According to HSE06 (relaxed in HSE06), interstitial H in amorphous InGaZnO4 (cooled at 3 K/ps) (mean over samples) (remark: a learned potential made the glass; the activation energy is too high, to judge by measurements) has a long-range migration barrier from the lowest-energy site, charge state +1 of 1.32 eV.